orthorhombic CuI (copper(I) iodide) (space group No. 62)
functional: HSE06+D3
net spin moment: 0.00 μ_B/atom

triclinic In2CuSbF14 (space group No. 2)
functional: HSE06+D3
net spin moment: 0.00 μ_B/atom

monoclinic VGd2O2Se2 (space group No. 12)
functional: DFT-r2SCAN
net spin moment: 0.00 μ_B/atom

orthorhombic UPb2O5 (space group No. 71)
functional: HSE06+D3
net spin moment: 0.00 μ_B/atom

orthorhombic Co2Ge (dicobalt germanide) (space group No. 62)
functional: DFT-r2SCAN
net spin moment: 0.57 μ_B/atom

tetragonal AlLiGe2N4 (space group No. 121)
functional: DFT-r2SCAN
net spin moment: 0.00 μ_B/atom

orthorhombic Rh3ScGe2 (space group No. 74)
functional: DFT-r2SCAN
net spin moment: 0.00 μ_B/atom

cubic TiHfBa2O6 (space group No. 225)
functional: DFT-HSE06
net spin moment: 0.00 μ_B/atom